* HgGa2SnAs4 (space group I-42m, tetragonal): HSE06+D3 magnetization M 0.0 Bohr magnetons per atom
* SmNi4Sn2 (space group I4/mcm, tetragonal): r2SCAN (remark: 4f moments left out) magnetization M 0.0 Bohr magnetons per atom
* V5SiC2 (space group I4/mcm): PBEsol magnetization M 0.0 Bohr magnetons per atom
* ilmenite-type zinc metagermanate (space group R-3, rhombohedral): r2SCANh magnetization M 0.0 Bohr magnetons per atom
* Y15SnSi16 (space group Cmm2): r2SCAN magnetization M 0.0 Bohr magnetons per atom
* Ca3LaP3 (space group R3c): r2SCANh magnetization M 0.0 Bohr magnetons per atom
* GaSn3Bi (space group P21/m, monoclinic): r2SCAN+rVV10 magnetization M 0.0 Bohr magnetons per atom
* Pb16CrTi15O48 (space group I4/mmm, tetragonal): r2SCANh (remark: the magnetic order is undecided) magnetization M 0.0 Bohr magnetons per atom